Simulation summary

| Formula | System | Method | Remark | Result |
|---|---|---|---|---|
| clean ruthenium (0001) surface | reaction CHO2* → H* + CO2 at a full inhibitor layer of HCOOH (bound by HCOOH → CHO2* + ½ H2; 7.6 per nm²), simulation cell cross-section 1.57 nm² | rev-vdW-DF2//r2SCAN+rVV10 | r2SCAN+rVV10 missed its lab check on layers' densities and losses; a higher saddle may lie on the way | kinetic barrier 0.94 eV |
| clean molybdenum (110) surface | reaction HBpin → B(pin)* + H* (HBpin = pinacolborane), simulation cell cross-section 1.12 nm² | RPBE//r2SCAN+rVV10 | r2SCAN+rVV10 missed its lab check on barriers | Ea from the adsorbed state 0.06 eV; apparent activation energy relative to the separated reactants -0.27 eV |
| H-covered (0001) surface of AlN | reaction NH2(g) + H* → NH3(g) (abstraction by a radical) at a surface Al atom, 75% H coverage of the top-layer atoms, lateral cell area 1.00 nm² | r2SCAN+rVV10 | this method missed its lab check on barriers; no saddle was found | activation barrier from the start of the path 0.00 eV; overall barrier height, largest energy difference between any state and a later, higher one, counting desorption 2.67 eV |
| otherwise hydrogen-terminated Ge(110) surface | reaction NH3(g) → NH2* + H* (dissociative adsorption) at two bonded surface atoms (bare Ge and bare Ge), periodic surface cell, 1.36 nm² | rev-vdW-DF2//r2SCAN+rVV10 | r2SCAN+rVV10 missed its lab check on barriers | activation barrier from the adsorbed state 1.58 eV; TS energy vs. separated reactants 0.55 eV; reverse activation barrier Ea(rev) 1.35 eV |
| fluorinated wurtzite ZnO(10-10) with 11.9 F/nm² | ligand transfer F* + Zn(C2H5)2 → C2H5* + ZnF(C2H5), which hands C2H5 to a top Zn atom (originally bonded to 4 F and 1 O), 1.34 nm^2 surface supercell | rev-vdW-DF2//r2SCAN+rVV10 | r2SCAN+rVV10 missed its lab check on barriers; its electronic state is in doubt; other bonds change too; the saddle may be that of another motion; the surface is metastable, as it has a lower form | intrinsic activation energy (relative to the adsorbed reactant) 0.26 eV; maximum energy climb along the path through desorption, from any state to a later one 0.73 eV |
| amorphous H12Si108 (a-Si:H, 10 at.% H) | reaction Si-Si + H2 → Si-H + H-Si of one molecule with one Si-Si bond, one bond picked for low ETS, r = 2.34 Å, attacked Si coordination: 4 Si, leaving Si coordination: 4 Si at 93°/104°/139° to the bond | rev-vdW-DF2 on r2SCAN+rVV10 geometries | barely checked against measurements; a learned potential made the glass; other bonds change too; probably about 0.2 eV too low, to judge by coupled cluster on molecules; the highest of 3 saddles | reaction barrier measured from the molecule's most stable state beside the bond 0.70 eV |
| α-quartz SiO2(0001) with 9.7 geminal silanols per nm² | reaction O-H* + HfCl4 → O-HfCl3* + HCl (first ligand exchange), periodic surface cell, 1.44 nm² | ωB97M-V//r2SCAN+rVV10 | r2SCAN+rVV10 missed its lab check on barriers; a higher saddle may lie on the way | activation barrier from the adsorbed state 0.95 eV; TS energy vs. separated reactants -0.38 eV; barrier for the back reaction of the adsorbed products 0.50 eV; overall barrier height, largest energy difference between any state and a later, higher one, counting desorption 0.95 eV |
| bare α-Al2O3(0001) | etch step *AlF + HF(g) → *AlF-F + H (on 1 O) (HF splitting its H-F bond; once the site has reacted with 1 HF), 1.37 nm² cell | rev-vdW-DF2//r2SCAN+rVV10 | not checked against measurements; a barrierless path may exist | intrinsic activation energy (relative to the adsorbed reactant) 0.57 eV; ETS relative to the separated reactants -0.09 eV; barrier height for the reverse reaction 0.19 eV |
| (01-12) surface of α-AlF3 at its hexacoordinate site | ligand transfer F* + Hhfac → hfac* + HF, which hands hfac to a top Al atom (originally bonded to 6 F), 1.92 nm^2 surface supercell | rev-vdW-DF2//r2SCAN+rVV10 | r2SCAN+rVV10 missed its lab check on barriers | intrinsic activation energy (relative to the adsorbed reactant) 1.47 eV; ETS relative to the separated reactants -0.04 eV; ETS − E_products(ads) 1.67 eV |
| Cu2O(100) with 5.6 bridging OH/nm² (model of native copper oxide) | reaction O-[C3H9Si]* + MoCl5 → O-MoCl4* + [C3H9Si]Cl at a full inhibitor layer of (dimethylamino)trimethylsilane (bound by SiMe3(NMe2) + H* → SiC3H9* + C2H7N; 2.8 per nm²), simulation cell cross-section 1.43 nm² | HSE06-D3(BJ)//r2SCAN+rVV10 | not checked against measurements; an unconfirmed saddle; its electronic state is in doubt; the adsorbed precursor is ionized, so this holds only at about one per cell | Ea from the adsorbed state 2.73 eV |
| hydroxylated MgO(111), with 13.1 bridging OH per nm² | reaction O-H* + HfCl4 → O-HfCl3* + HCl (first ligand exchange), 0.91 nm² cell | r2SCAN+rVV10 | this method missed its lab check on barriers | activation barrier from the adsorbed state 0.49 eV; TS energy vs. separated reactants -2.03 eV; barrier for the back reaction of the adsorbed products 0.44 eV |
| bare tetragonal W2N(001), of the β-Mo2N type | reaction aniline → C6H6N* + H* (by C-H scission, on the surface's metal atoms), simulation cell cross-section 1.46 nm² | rev-vdW-DF2//r2SCAN+rVV10 | r2SCAN+rVV10 missed its lab check on barriers; its electronic state is in doubt; the slab has a lower form | Ea from the adsorbed state 0.57 eV; apparent activation energy relative to the separated reactants -2.48 eV |
| InP(100)-(2×2), ending in P dimers with one H each | etch step *PH + HF(g) → F (on 2 In) + *PH-H (HF splitting its H-F bond), 1.39 nm² cell | RPBE//r2SCAN+rVV10 | not checked against measurements | intrinsic activation energy (relative to the adsorbed reactant) 0.64 eV; ETS relative to the separated reactants 0.49 eV; barrier height for the reverse reaction 0.75 eV |
| HfF4 (100) | ligand transfer F* + Ga(NMe2)3 → NMe2* + GaF(NMe2)2, which hands NMe2 to a top Hf atom (originally bonded to 6 F), 1.52 nm^2 surface supercell | rev-vdW-DF2//r2SCAN+rVV10 | r2SCAN+rVV10 missed its lab check on barriers; a higher saddle may lie on the way; a lower path may exist | intrinsic activation energy (relative to the adsorbed reactant) 0.77 eV; ETS relative to the separated reactants -1.35 eV; ETS − E_products(ads) 0.26 eV; maximum energy climb along the path through desorption, from any state to a later one 2.12 eV |
| otherwise H-covered Si(001)-2×1 | reaction Si2H5* → SiH* + SiH4(g) (elimination from an adsorbed fragment; the group's SiH3 leaves with one of its own H atoms) at the two atoms of one dimer (Si-Si2H5 and Si-H), 2.36 nm² cell | r2SCAN+rVV10 | not checked against measurements | activation energy barrier (Ea) 1.88 eV; barrier for the back reaction of the adsorbed products 0.05 eV; overall barrier height, largest energy difference between any state and a later, higher one, counting desorption 2.06 eV |
| TiN(111) capped by 1 ML O in the next-layer N positions, with one in three O bearing H | reaction O-H* + Ru(EtCp)(NC4H4) → O-Ru(NC4H4)* + EtCpH (Ru(EtCp)(NC4H4) = (ethylcyclopentadienyl)(pyrrolyl)ruthenium), simulation cell cross-section 0.93 nm² | optB88-vdW//r2SCAN+rVV10 | r2SCAN+rVV10 missed its lab check on barriers; the path was followed in a higher electronic state | Ea from the adsorbed state 2.33 eV; apparent activation energy relative to the separated reactants 0.86 eV |
| clean Si(001)-2×1, with its top two layers of Ge | reaction Si2H6(g) → Si2H5* + H* (dissociative adsorption) at the two atoms of one dimer (bare Ge and bare Ge), 2.36 nm² cell | HSE06-D3(BJ)//r2SCAN+rVV10 | r2SCAN+rVV10 missed its lab check on barriers | activation barrier from the adsorbed state 0.59 eV; TS energy vs. separated reactants -0.15 eV; reverse activation barrier Ea(rev) 1.79 eV; overall kinetic barrier (largest cumulative energy climb between any state and a later one) 0.59 eV |
| clean cobalt (0001) surface | reaction MoOCl4 → MoOCl3* + Cl*, simulation cell cross-section 0.84 nm² | RPBE//r2SCAN+rVV10 | r2SCAN+rVV10 missed its lab check on barriers; a lower path may exist; its electronic state is in doubt; the adsorbed molecule has a nearly broken bond | Ea from the adsorbed state 0.11 eV |
| Si(001)-(2×1) with spectator H adatoms and a single P atom in the closest equivalent top-layer site without a direct bond to the reaction site | reaction Cl* + H* → HCl(g) (recombinative desorption) at neighbouring atoms of two dimers in one row (Si-Cl and Si-H), bare P (no H), cell area 2.36 nm² | RPBE//r2SCAN+rVV10 | r2SCAN+rVV10 missed its lab check on barriers; a lower path may exist | activation energy barrier (Ea) 2.70 eV; barrier for the back reaction of the adsorbed products -0.13 eV; overall barrier height, largest energy difference between any state and a later, higher one, counting desorption 2.83 eV |
| amorphous Si2N2O with 1.7 NH2, 3.4 OH and 3.4 NH per nm² | reaction OH* + aniline → NHPh* + H2O, 1.18 nm² cell | rev-vdW-DF2//r2SCAN+rVV10 | r2SCAN+rVV10 missed its lab check on barriers; its edge-sharing tetrahedra may be unusually reactive; one patch of a glass that a learned potential made; the slab has a lower form | Ea from the adsorbed state 1.66 eV; apparent activation energy relative to the separated reactants 0.91 eV |
| amorphous MoO3 with 4.1 OH/nm² (model of the native oxide on Mo) | reaction Si(nPr)(OMe)3 → Si(nPr)(OMe)2* + OMe* (Si(nPr)(OMe)3 = trimethoxy(propyl)silane), simulation cell cross-section 1.46 nm² | optB88-vdW//r2SCAN+rVV10 | r2SCAN+rVV10 missed its lab check on barriers; from a constrained structure, not a true saddle; one patch of a glass that a learned potential made | Ea from the adsorbed state 0.67 eV; apparent activation energy relative to the separated reactants -0.54 eV |
| clean tungsten (110) surface | reaction C4H10O3P* + H2 → BuPO3H2 + H* at a full inhibitor layer of butylphosphonic acid (bound by BuPO3H2 → PC4H10O3* + ½ H2; 5.4 per nm²), simulation cell cross-section 1.48 nm² | RPBE//r2SCAN+rVV10 | r2SCAN+rVV10 missed its lab check on layers' densities and losses | Ea from the adsorbed state 1.14 eV; apparent activation energy relative to the separated reactants 1.55 eV; energy of the adsorbed products relative to the separated reactants 0.98 eV; E(separated products) − E(separated reactants) -0.86 eV; ΔE_rxn (separated reactants → separated products, surface annealed) -1.04 eV; reaction energy for desorption of the gaseous product -1.84 eV |
| clean Si(001)-2×1 with a single As atom immediately beneath the site | reaction AsH3(g) → AsH2* + H* (dissociative adsorption) at the two atoms of one dimer (bare Si and bare Si), periodic surface cell, 2.36 nm² | rev-vdW-DF2//r2SCAN+rVV10 | r2SCAN+rVV10 missed its lab check on barriers | activation barrier from the adsorbed state 0.63 eV; TS energy vs. separated reactants -0.20 eV; reverse activation barrier Ea(rev) 1.91 eV |
| amorphous InGaZnO4 with 6.9 OH per nm² | etch step *Ga + *OH + HF(g) → *Ga-F + H2O(g) (HF turning OH into H2O, with its F going to Ga), 1.16 nm² cell | RPBE//r2SCAN+rVV10 | not checked against measurements; one patch of a glass that a learned potential made; the barrier may be largely the molecule's release from another site; the surface is metastable, as it has a lower form | intrinsic activation energy (relative to the adsorbed reactant) 0.61 eV; ETS relative to the separated reactants 0.17 eV; ETS − E_products(ads) 0.81 eV; maximum energy climb along the path through desorption, from any state to a later one 0.61 eV |